## cubic diamond (carbon), complex formed by substitutional As and substitutional Be, charge 0, spin 1/2, about C3v symmetry, nucleus: As with 3 C at 1.80 Å and 1 Be at 1.89 Å, part of the defect and with the most spin
DD-PBE0 on HSE06 geometries results
quadrupole coupling constant e²qQ/h of ⁷⁵As: -74.7 MHz
spin density integrated over the atom's Voronoi cell: 0.222 electrons

## ZB gallium arsenide, Ir at an interstitial site, charge +2, spin 1/2, about Cs symmetry, nucleus: As with 4 Ga at 2.45 to 2.46 Å, 6.19 Å from the atom with the most spin, mean of 2 alike
DD-PBE0 on HSE06 geometries results
quadrupole coupling constant e²qQ/h of ⁷⁵As: 9.43 MHz
spin density integrated over the atom's Voronoi cell: 0.020 electrons

## rutile GeO2 [P42/mnm], As on Ge's site next to a vacancy of Ge, charge -2, spin 1/2, about C1 symmetry, nucleus: As with 6 O at 1.71 to 1.93 Å, part of the defect, 4.41 Å from the atom with the most spin
DD-PBE0 on HSE06 geometries results
quadrupole coupling constant e²qQ/h of ⁷⁵As: 78.3 MHz
spin density integrated over the atom's Voronoi cell: 0.000 electrons